Computed values

O-deficient site (V_O) with added F close to the a-ZrO2/a-Al2O3 interface, 0.1 Å into the a-Al2O3 from interface 1 by HISS (remark: one site in one model; a metastable level in HSE06; the glass itself may hold the carrier; the defect moves or rebonds away from this site; includes a wider rearrangement of the stack; the same calculation in HSE06 missed its lab check) -> Et − Ev (+2/+1), a-ZrO2 0.75 eV, Et − Ev (+1/0), a-ZrO2 5.24 eV